Calculated properties

Q: What does MS2 give for SnMo₃SeTe₇ (space group P3m1)?
A: The DOS within ~0.4 eV of EF is 0.260 states/eV per atom.